Simulation summary

Crystal; System; Method; Remark; Energy measured from the midpoint of the two neighbouring charge states' energies (never thermodynamically stable if positive) [eV]
amorphous InGaZnO4 of low density (5.24 g/cm³); "O vacancy (charge +1; the missing O was bonded to 1 In, 1 Ga and 1 Zn; nearest metals Ga at 1.5 Å, Zn at 2.0 Å, In at 2.4 Å, Zn at 3.0 Å and In at 3.6 Å)"; hybrid DFT (HSE06); "not checked against measurements; a learned potential made the glass"; 0.35